Calculated properties

V2W3O12 (Pbcn), (100) surface, on: cation by r2SCAN -> adsorption energy E_ads of CO on a surface metal or metalloid cation -0.82 eV, adsorption energy E_ads of H₂O on a surface metal or metalloid cation -1.07 eV, CO adsorption energy minus H₂O adsorption energy on a metal/metalloid cation 0.25 eV